Computed values

With DD-PBE0 on HSE06 geometries, we obtain for a complex of a missing oxygen atom and a missing oxygen atom in sinoite (Si$_2$N$_2$O) (Q = -1, S = 1/2, point group ~Cs) a net spin on all the N atoms of 0.26 electrons, a net spin on all the O atoms of 0.03 electrons and a net spin on all the Si atoms of 0.72 electrons.
With r²SCAN, we obtain for a Ga atom (neighbours O at 1.81, 1.85, 1.85 and 1.86 Å; nearest metal Zn at 2.69 Å; 2.07 Å from the defect) at an O vacancy (charge +2; the missing O was bonded to 3 Ga and 1 Zn; nearest metals Ga at 2.1 Å, Zn at 2.3 Å, Ga at 2.4 Å, Ga at 2.4 Å and Ga at 3.1 Å) in amorphous InGaZnO4 of low density (5.53 g/cm³) (remark: such values missed their lab check; a learned potential made the glass) a quadrupole coupling C_Q of ⁷¹Ga of -9.7 MHz and a field-gradient asymmetry η of 0.69.
Calculations on a missing Si atom close to the Si$_3$N$_4$/Si(001) heterointerface (in Si, 3.8 Å from interface 2, site coordinated by 4 Si, E$_F$ at the Si VBM, chemical potential referenced to Si) with HSE06 (remark: one site in one model; a nearby site is lower; a lower state of another sort isn't counted; includes a wider rearrangement of the stack; not converged with the cell's size; not checked against measurements) yield a formation energy (charge +2) of 3.60 eV.
With RPBE, we obtain for molybdenum on the Al sublattice at the Σ3 (112)[1-10] symmetric tilt grain boundary in RuAl with the CsCl structure (1.15 solute atoms/nm²) (remark: not checked against measurements) a segregation energy from the same sort of site in bulk RuAl (negative if bound) (most stable site) of -0.47 eV.
With ωB97M-V//ωB97X-D3(BJ), we obtain for gaseous Ru(N2)⁻ (anion of: (dinitrogen)ruthenium) (remark: spin-contaminated) a ground-state spin multiplicity of 2.
Calculations on a short-circuited SrNbO$_3$(001)/wurtzite AlN(0001)/SrNbO$_3$(001) capacitor with NbO$_2$-terminated electrodes (8 cation layers thick, cubic perovskite SrNbO$_3$ strained to match the film, single domain with abrupt interfaces) with HSE06 band edges on the r2SCAN+rVV10 line-up (remark: this method missed its lab check; the electrode is strained by up to 5.7%; an electrode reconstructed) yield an electron barrier (interface that the polarization points away from) of 2.54 eV, an electron barrier (interface that the polarization points toward) of 2.13 eV, a hole barrier (interface that the polarization points away from) of 3.12 eV and a hole barrier (interface that the polarization points toward) of 3.53 eV.
Calculations on O vacancy in amorphous In–Ga–Zn–O with a cation ratio In:Ga:Zn of 1:2:1 (model 7 (171 atoms/cell)) with HSE06 (relaxed in HSE06) + transition-state theory with r2SCAN prefactors (remark: a learned potential made the glass; not checked against measurements) yield a log10 of the defect's diffusivity in cm²/s (charge +2, at 100 °C) of -25.8, a log10 of the defect's diffusivity in cm²/s (charge +2, at 200 °C) of -20.7, a log10 of the defect's diffusivity in cm²/s (charge +2, at 300 °C) of -17.4 and a log10 of the defect's diffusivity in cm²/s (charge +2, at 400 °C) of -15.1.
Calculations on the reaction SiH4(g) + NH2* → NH(SiH3)* + H2(g) (exchange with a surface group; the molecule's Si atom gives one of its own H atoms to the leaving group, and takes the surface's) at a surface Al atom on otherwise hydrogen-covered AlN(0001) surface (0.75 ML H coverage, H on an adjacent Al, 1.00 nm² surface cell) with r2SCAN+rVV10 (remark: the surface rearranged as it relaxed) yield a length of the new Si-N bond in the product of 1.69 Å and a length of the new Si-H bond in the product of 1.47 Å.